DFT (PBEsol) run on K2CoI4 [P21/m], (001)-plane biaxial strain: +1.6% finished: largest single-site spin moment (m_max) = 2.229 Bohr magnetons, ΔE vs. the undeformed cell = 0.726 meV per atom, mean in-plane stress σ_∥ (positive = tensile) = 0.197 GPa